Simulation summary

| compound | symmetry | system | functional | remark | isotropic ²⁷Al hyperfine coupling a [MHz] | axial ²⁷Al hyperfine coupling b (A∥ = a + 2b) [MHz] |
|---|---|---|---|---|---|---|
| wurtzite AlN | P63mc | C on N's site next to C on N's site, charge +1, spin 1/2, about Cs symmetry, nucleus: Al with 4 N at 1.88 to 1.90 Å, 4.92 Å from the atom with the most spin, mean of 2 alike | HSE | this charge is never the stable one; the isotropic part lacks core polarization | 4.59 | 0.68 |
| alpha-alumina | - | Pd dopant on an Al site (Pd(Al)), charge 0, spin 1/2, about C1 symmetry, nucleus: Al with 6 O at 1.85 to 1.98 Å, 2.81 Å from the atom with the most spin | PBEsol on HSE06 geometries | the isotropic part lacks core polarization | -5.14 | 0.59 |